Crystal & Space group & Method & Remark & Mixing enthalpy with respect to R-3m PbSnCl4 and R-3m PbGeCl4 [meV per atom] \\
\hline
Pb2SnGeCl8 & P2/m, no. 10 & SCAN & doubtful: it includes the strain energy of another functional's geometry & 2.556 \\